Calculated properties

Calculations on the reaction Rh(acac)2* → Rh(CH3C(O)CC(CH3)O)(acac)* + H* on Al/Rh-terminated RhAl(110) (acac: acetylacetonate) with RPBE//rev-vdW-DF2 (remark: this method puts whole depositions too far uphill) yield a reaction energy (each species adsorbed separately) of -1.10 eV.